[DFT-PBEsol] hydrogen-terminated diamond (111) surface with one H on each surface C, band of the bend of CH bonded to three C (mixed with the motion of the slab's own bonds; 8 modes per cell) at the reacting site after the step C-H* + Hf(NMe2)4 → C-Hf(NMe2)3* + HNMe2, supercell cross-section 0.9 nm² (remark: not checked against measurements; the product may have lower forms; rough, from few k-points): absolute IR intensity A per cell (E ∥ surface, both directions summed) = 7.7 km/mol
[DFT-PBEsol] α-cristobalite SiO2(101) with 4.9 single silanols per nm², band of the Hf-Cl stretch of Cl bonded to Hf (one mode per cell) at the reacting site after the step O-HfCl3* + H2O → O-HfCl2(OH)* + HCl (earlier: HfCl4 binds at O-H and loses Cl as HCl), 1.6 nm² cell (remark: not checked against measurements; the product may have lower forms; less sure, as it couples to atoms that were held): infrared band strength per cell for out-of-plane polarisation = 31 km/mol
[r²SCAN+rVV10] adsorbate-free Ge(100) with tilted dimers in a p(2×2) arrangement, band of the C-H stretch of CH2 bonded to C and N (the lower in wavenumber of 2 such; one mode per cell) at the reacting site after the step Hf(NEtMe)4 → Hf(NEtMe)3* + NEtMe*, supercell cross-section 1.3 nm² (remark: not checked against measurements; the product may have lower forms): infrared band strength per cell for out-of-plane polarisation = 15 km/mol
[DFT-PBEsol] (0001)-oriented β-Si₃N₄ with 6.0 NH₂ and 6.0 NH surface species per nm², band of the rock of CH3 bonded to Si (the lower in wavenumber of 2 such; one mode per cell) at the reacting site after the step N-H* + SiMe2(NMe2)2 → N-SiMe2(NMe2)* + HNMe2, supercell cross-section 1.5 nm² (remark: not checked against measurements; the product may have lower forms): infrared band strength per cell for out-of-plane polarisation = 0.1 km/mol
[rev-vdW-DF2] adsorbate-free Mo(110), band of the bend of CH bonded to two C and two Mo (mixed with the bend of CH bonded to two C and Mo; skeletal bend at CH bonded to two C and two Mo; the highest in wavenumber of 3 such; one mode per cell) at the reacting site after the step aniline → NHPh* + H* (aniline dissociates at a bond to H), supercell cross-section 1.1 nm² (remark: not checked against measurements; the product may have lower forms): infrared band strength per cell for out-of-plane polarisation = 0.6 km/mol
[r²SCAN+rVV10] adsorbate-free Rh(111), band of the symmetric Rh-C stretch of CH bonded to two C and Rh (mixed with the skeletal bend at CH bonded to two C and Rh; 2 modes per cell) at the reacting site before the step C5H5* + H* → CpH (earlier: CpH dissociates at a bond to H), supercell cross-section 1.0 nm² (remark: not checked against measurements): infrared band strength per cell for out-of-plane polarisation = 1.0 km/mol
[r²SCAN+rVV10] bare Ru(0001), band of the torsion of CH3 bonded to three Ru (one mode per cell) at the reacting site after the step GaMe3 → GaMe2* + Me*, 1.0 nm² cell (remark: not checked against measurements; the product may have lower forms): infrared band strength per cell for out-of-plane polarisation = 0.0 km/mol
[r²SCAN+rVV10] amorphous HfO₂ slab bearing 6.7 OH per square nanometer of surface, band of the bend of OH bonded to Hf (one mode per cell) at the reacting site before the step O-H* + MoO2Cl2 → O-MoO2Cl* + HCl, supercell cross-section 1.2 nm² (remark: not checked against measurements; one small patch, and a learned potential made the glass): infrared band strength per cell for out-of-plane polarisation = 12 km/mol
[r²SCAN+rVV10] amorphous InGaZnO4 with 6.9 OH per nm², band of the scissor of SiH2 bonded to two O (one mode per cell) at the reacting site after the step O-H* + O-SiH3* → (O)2SiH2* + H2 (earlier: SiH3(NiPr2) binds at O-H and loses NiPr2 as HNiPr2), 1.2 nm² cell (remark: not checked against measurements; one small patch, and a learned potential made the glass; the product may have lower forms): infrared band strength per cell for out-of-plane polarisation = 50 km/mol
[rev-vdW-DF2] H-terminated Si(100)-(2×1) (one H per dimer atom), band of the bend of CH bonded to two C and Hf (mixed with the C-C stretch of CH bonded to two C and Hf; the 3rd highest in wavenumber of 6 such; 6 modes per cell) at the reacting site after the step Si-H* + Hf(MeCp)2Me(OMe) → Si-Hf(MeCp)2(OMe)* + CH4, supercell cross-section 1.2 nm² (remark: not checked against measurements; the product may have lower forms): infrared band strength per cell for out-of-plane polarisation = 5.0 km/mol
[r²SCAN+rVV10] adsorbate-free Ir(111), band of the symmetric C-H stretch of CH3 bonded to Pt (3 modes per cell) at the reacting site after the step Pt(MeCp)Me3 → C9H15Pt* + H* (Pt(MeCp)Me3 dissociates at a C-H bond of the ring's methyl), supercell cross-section 1.0 nm² (remark: not checked against measurements; the product may have lower forms): infrared band strength per cell for out-of-plane polarisation = 24 km/mol
[rev-vdW-DF2] bare GaAs(110), band of the Mo-Cl stretch of Cl bonded to Mo (one mode per cell) at the reacting site after the step MoO2Cl2 → MoO2Cl* + Cl*, 1.4 nm² cell (remark: not checked against measurements; the product may have lower forms): infrared band strength per cell for out-of-plane polarisation = 38 km/mol
[DFT-PBEsol] hydroxylated α-Al₂O₃(0001) (15.3 bridging OH/nm²), band of the bend of OH bonded to two Al (mixed with the bend of OH bonded to two Al and Zn; the 4th highest in wavenumber of 4 such; one mode per cell) at the reacting site after the step O-SiMe3* + ZnEt2 → O-ZnEt* + SiMe3Et (earlier: SiMe3(NMe2) binds at O-H and loses NMe2 as HNMe2), supercell cross-section 1.4 nm² (remark: not checked against measurements; another conformer than in r2SCAN+rVV10; the product may have lower forms; less sure, as it couples to atoms that were held; rough, from few k-points): absolute IR intensity A per cell (E ∥ surface, both directions summed) = 180 km/mol
[DFT-PBEsol] NH₂/H-terminated AlN(10-10) (one NH₂ on each surface Al, one H on each surface N), band of the symmetric Si-C stretch of CH3 bonded to Si (the higher in wavenumber of 2 such; one mode per cell) at the reacting site after the step N-H* + SiMe3(NMe2) → N-SiMe3* + HNMe2, supercell cross-section 0.9 nm² (remark: not checked against measurements; the product may have lower forms; less sure, as it couples to atoms that were held): infrared band strength per cell for out-of-plane polarisation = 0.4 km/mol
[DFT-PBEsol] adsorbate-free (-111) face of monoclinic-phase ZrO₂, band of the antisymmetric C-H stretch of CH3 bonded to N (the higher in wavenumber of 2 such; one mode per cell) at the reacting site after the step SiMe3(NMe2) → SiMe3* + NMe2*, supercell cross-section 1.3 nm² (remark: not checked against measurements; the product may have lower forms): infrared band strength per cell for out-of-plane polarisation = 1.2 km/mol
[rev-vdW-DF2] hydroxylated hexagonal La₂O₃(0001) surface with 10.0 OH/nm², band of the O-H stretch of weakly hydrogen-bonded OH bonded to Hf and two La (one mode per cell) at the reacting site after the step O-HfCl3* + H2O → O-HfCl2(OH)* + HCl (earlier: HfCl4 binds at O-H and loses Cl as HCl), supercell cross-section 1.2 nm² (remark: not checked against measurements; one of several forms of this termination; the product may have lower forms): infrared band strength per cell for out-of-plane polarisation = 7.9 km/mol